Computed values

1. intermetallic GdAgPb (P6₃/mmc): SevenNet-l3i5 (machine-learned potential) elastic constant C44 23.26 GPa, Poisson's ratio (Hill average) 0.333, longitudinal speed of sound in a polycrystal 2.967 km/s, transverse speed of sound in a polycrystal 1.485 km/s, elastic Debye temperature 168.2 K